DFT results

Formula, Symmetry, Functional, Remark, Alloy formation enthalpy from the I4mm parent compounds TaGeSi and MoGeSi [meV/atom]
tetragonal TaMo3Ge4Si4, I4mm, DFT (PBE), doubtful, 13.18